At the r²SCAN ΔSCF on r²SCAN+rVV10 geometries level, a surface Al atom (bonded to 4 O, and to F of the adsorbate; 1.5 Å below the adsorbate-free surface's top heavy atom) beside reacted SF4 (split into F2OS (with O from the slab, with no bond to the surface), HF (with H from the slab, with no bond to the surface) and F (on Al)) on amorphous Al2O3 bearing 7.2 OH groups per square nanometer (areal coverage of 0.90 per square nanometer) (remark: its lab check passed, but had no case like this; one small patch, and a learned potential made the glass; the surface is metastable, as it has a lower form; its calibration, in a metal, may not carry over; other products may be lower) shows an Al 2p3/2 binding energy (referenced to the vacuum level of the adsorbate-free surface, calibrated to one measured line) of 79.83 eV. At the RPBE ΔSCF on r²SCAN+rVV10 geometries level, a surface Al atom (bonded to Al, and to 2 O, Cl and Mo of the adsorbate; 2.0 Å above the adsorbate-free surface's top heavy atom) beside the adsorbed product of the step MoO2Cl* → MoO2* + Cl* (earlier: MoO2Cl2 dissociates at its bond to Cl) on clean (111) surface of aluminum (areal coverage of 0.91 per square nanometer) (remark: its lab check passed, but had no case like this; the product may have lower forms) shows an Al 2p3/2 core-electron binding energy (CEBE) from EF on a scale anchored to one measured line of 73.71 eV and a ΔBE(Al 2p3/2) vs. the substrate peak of 1.07 eV. At the RPBE ΔSCF on r²SCAN+rVV10 geometries level, a surface Al atom (bonded to 6 Ni and 3 Al, and to O of the adsorbate; 0.2 Å above the adsorbate-free surface's top heavy atom) beside intact adsorbed N2O on clean (110)-oriented NiAl surface (areal coverage of 1.08 per square nanometer) (remark: its lab check passed, but had no case like this; its calibration, in a metal, may not carry over; at best metastable, as a reacted form is lower) shows an Al 2p3/2 core-electron binding energy (CEBE) from EF on a scale anchored to one measured line of 72.71 eV. According to r²SCAN ΔSCF on r²SCAN+rVV10 geometries, a surface Al atom (bonded to 3 N, and to O of the adsorbate; 0.1 Å above the adsorbate-free surface's top heavy atom) beside reacted H2O (split into OH (on Al) and H (on N)) on clean (10-10)-oriented AlN surface (areal coverage of 1.08 per square nanometer) (remark: its lab check passed, but had no case like this; its calibration, in a metal, may not carry over; other products may be lower) has an Al 2p3/2 binding energy (referenced to the vacuum level of the adsorbate-free surface, calibrated to one measured line) of 77.83 eV. According to r²SCAN ΔSCF on r²SCAN+rVV10 geometries, a surface Al atom (bonded to 6 Ru and 4 Al, and to Ru of the adsorbate; level with the adsorbate-free surface's top heavy atom; one of 2 alike) beside reacted (benzene)(1,3-cyclohexadiene)ruthenium (split into C12H13Ru (on Al and Ru) and H (on Ru)) on clean (110)-oriented RuAl surface (areal coverage of 1.00 per square nanometer) (remark: its lab check passed, but had no case like this; its calibration, in a metal, may not carry over; other products may be lower) has an Al 2p3/2 core-electron binding energy (CEBE) from EF on a scale anchored to one measured line of 71.90 eV. At the HSE06 ΔSCF on r²SCAN+rVV10 geometries level, an Al atom (in C4H10Al; bonded to 2 C, and to 2 O of the surface) of reacted AlEt3 (split into C4H10Al (on O) and C2H5 (on Ga)) on bare a-InGaZnO4 surface (areal coverage of 0.86 per square nanometer) (remark: its lab check passed, but had no case like this; one small patch, and a learned potential made the glass; its calibration, in a metal, may not carry over; other products may be lower) shows an Al 2p3/2 binding energy (referenced to the vacuum level of the adsorbate-free surface, calibrated to one measured line) of 78.12 eV. At the PBEsol ΔSCF on r²SCAN+rVV10 geometries level, an Al atom (in AlCl2; bonded to 2 Cl, and to Si of the surface) of the adsorbed product of the step Si-H* + AlCl3 → Si-AlCl2* + HCl on hydrogen-passivated Si(100)-2×1 surface with a single H on every dimer atom (areal coverage of 0.85 per square nanometer) (remark: its lab check passed, but had no case like this; its calibration, in a metal, may not carry over; the product may have lower forms) shows an Al 2p3/2 binding energy (referenced to the vacuum level of the adsorbate-free surface, calibrated to one measured line) of 79.19 eV. At the PBEsol ΔSCF on r²SCAN+rVV10 geometries level, an Al atom (bonded to 4 O of the surface) of the adsorbed product of the step O-H* + (O)2AlCl* → (O)3Al* + HCl (earlier: AlCl3 monomer binds at O-H and loses Cl as HCl, then the grafted group loses Cl as HCl to another O-H) on amorphous SiO2 with 4.1 OH per nm² (coverage 0.69 per nm²) (remark: its lab check passed, but had no case like this; one small patch, and a learned potential made the glass; the surface is metastable, as it has a lower form; its calibration, in a metal, may not carry over; the product may have lower forms) shows an Al 2p3/2 binding energy (referenced to the vacuum level of the adsorbate-free surface, calibrated to one measured line) of 80.95 eV. According to PBEsol ΔSCF on r²SCAN+rVV10 geometries, an Al atom (bonded to 3 C, and to Si and Co of the surface) of intact adsorbed AlMe3 on clean Si-Co-Si trilayer-terminated CoSi2(111) (areal coverage of 0.91 per square nanometer) (remark: its lab check passed, but had no case like this; its calibration, in a metal, may not carry over; at best metastable, as a reacted form is lower) has an Al 2p3/2 core-electron binding energy (CEBE) from EF on a scale anchored to one measured line of 72.54 eV.